Computed values

We ran r2SCAN+U on HfV₂O₆ (C2/m) and found that its surface oxygen vacancy formation energy is 4.71 eV.